According to HSEsol, Cu2AlBSe4 (space group I-4) (+3% uniaxial strain along [001], other dimensions held) has a calculated direct gap E_g,dir of 2.544 eV, a strain-induced change in total energy of 6.401 meV per atom and a σ (uniaxial, tension positive) of 3.593 GPa.